Computed values

compound & space group & method & result & measured \\
\hline
Zn$_2$SO & #115 & PET-OMAD-S (machine-learned potential) & volume per atom 15 Å3/atom & - \\
D022 TaGa$_3$ & - & DFT-PBEsol & D$_{calc}$ 10.52 g/cm³; average nearest-neighbor distance 2.671 angstrom; lattice parameter along the a axis 3.777 angstrom; c-axis length 8.633 angstrom; mean bond length between the Ga site and its 12 nearest neighbours 2.802 angstrom & a = 3.796, c = 8.704 Å (D022) \\